crystal; space group; theory; remark; result
SrAgZnGa2; I-4m2; r²SCAN; -; "spectral width of the indefinite-permittivity range 0.00 eV; average imaginary part of the interband relative permittivity (800–2500 nm) 22"
Pt2B; Pnma; r²SCAN; -; "interband contribution to ε2 at 3 eV 13; interband contribution to ε2 at 5 eV 9.5"
Ag2PdF4; P2_1/c; r²SCAN; -; "electron effective mass along an axis tilted 10 degrees from [101] 0.99 m₀; me*[010] 1.7 m₀; electron effective mass along an axis tilted 15 degrees from [10−1] 9.4 m₀"
ErHPo; P-6m2; HSE; 4f levels left out; "theoretical Eg (direct) 2.20 eV; theoretical band gap including spin-orbit coupling 1.51 eV; theoretical Eg^dir (with SOC) 1.65 eV"
Cu2PuCl8; P-1; r2SCAN+rVV10; -; "copper site moment -0.57 μ_B; plutonium site moment 3.81 μ_B"
RuSbO4; P2_1/c; r2SCAN shifted to the HSE06 gap; -; "theoretical absorption onset energy minus bandgap 0.09 eV; direct absorption edge (α = 10 μm⁻¹) 2.22 eV; optical absorption coefficient for vertical transitions at a wavelength of 589 nm 0.00 per μm; photovoltaic efficiency limit of a 0.5 μm film from direct optical transitions 18.9 %"
TlIn3Br4; Cmmm; r2SCAN + SOC; -; "energy separation of the spin-split valence bands 0.00 meV; spin-splitting parameter α of the valence band 0.00 eV Å; conduction-band spin splitting Δc 0.00 meV; linear spin-splitting coefficient of the conduction band 0.00 eV Å"
Rb5HCl4; Immm; HSE; -; theoretical E_gap 4.4 eV